{"compound": "F2Mg", "space_group": "P63/mmc, hexagonal", "method": "PET-OMat-S (machine-learned potential)", "polycrystalline shear modulus in the Voigt-Reuss-Hill approximation [GPa]": 41.48, "Young's modulus (Voigt–Reuss–Hill average) [GPa]": 104.6, "observed": "F2Mg (P42/mnm): shear modulus 54.5 GPa (polycrystal), Young's modulus 114.37 GPa (polycrystal, hot-pressed)"}
{"compound": "BiLiO3", "space_group": "R-3c, rhombohedral", "method": "DFT-LDA", "polycrystalline shear modulus in the Voigt-Reuss-Hill approximation [GPa]": 60.59, "Young's modulus (Voigt–Reuss–Hill average) [GPa]": 155.1, "c11 [GPa]": 206.9, "c12 [GPa]": 84.32, "c13 [GPa]": 81.89}
{"compound": "In2PSb", "space_group": "P-4m2, tetragonal", "system": "P-4m2 ordered phase, 50% dissimilar pairs", "method": "PET-OMAD-S (machine-learned potential)", "polycrystalline shear modulus in the Voigt-Reuss-Hill approximation [GPa]": 23.00, "Young's modulus (Voigt–Reuss–Hill average) [GPa]": 60.07, "largest normal-mode wavenumber at the simulation cell's Brillouin-zone center [1/cm]": 291.5, "total-energy difference E − E(ordered Pmm2) [meV per atom]": -0.107}
{"compound": "O2W", "space_group": "Pa-3, cubic", "system": "using the SnO2 cell parameters", "method": "PET-OMAD-S (machine-learned potential)", "polycrystalline shear modulus in the Voigt-Reuss-Hill approximation [GPa]": 25.10, "Young's modulus (Voigt–Reuss–Hill average) [GPa]": 72.43, "c11 [GPa]": 279.8, "c12 [GPa]": 175.7, "c44 [GPa]": 14.67, "Voigt-Reuss-Hill Poisson ratio ν_VRH": 0.443}
{"compound": "AuBi2PtSn6", "space_group": "C2, monoclinic", "method": "MACE-MPA-0 (machine-learned potential)", "polycrystalline shear modulus in the Voigt-Reuss-Hill approximation [GPa]": 11.65, "Young's modulus (Voigt–Reuss–Hill average) [GPa]": 32.42, "Voigt-Reuss-Hill Poisson ratio ν_VRH": 0.392, "longitudinal acoustic velocity (polycrystalline average) [km s⁻¹]": 2.622, "transverse elastic wave velocity in the polycrystal [km s⁻¹]": 1.107, "Debye temperature from elastic constants [K]": 124.8}
{"compound": "Al2LaLuO6", "space_group": "P21/c, monoclinic", "method": "SevenNet-l3i5 (machine-learned potential)", "polycrystalline shear modulus in the Voigt-Reuss-Hill approximation [GPa]": 53.93, "Young's modulus (Voigt–Reuss–Hill average) [GPa]": 140.0, "Voigt-Reuss-Hill Poisson ratio ν_VRH": 0.298, "longitudinal acoustic velocity (polycrystalline average) [km s⁻¹]": 5.618, "transverse elastic wave velocity in the polycrystal [km s⁻¹]": 3.013, "Debye temperature from elastic constants [K]": 426.4}
{"compound": "Hg4SSe3", "space_group": "P3m1, trigonal", "method": "DFT (PBEsol)", "polycrystalline shear modulus in the Voigt-Reuss-Hill approximation [GPa]": 13.98, "Young's modulus (Voigt–Reuss–Hill average) [GPa]": 38.52, "c11 [GPa]": 72.36, "c12 [GPa]": 46.47, "c13 [GPa]": 38.25, "c33 [GPa]": 83.97}
{"compound": "Cu2MgSe4Si", "space_group": "P-3m1, trigonal", "method": "MACE-MPA-0 (machine-learned potential)", "polycrystalline shear modulus in the Voigt-Reuss-Hill approximation [GPa]": 12.37, "Young's modulus (Voigt–Reuss–Hill average) [GPa]": 34.01, "c11 [GPa]": 49.88, "c12 [GPa]": 24.29, "c13 [GPa]": 37.23, "c33 [GPa]": 179.1}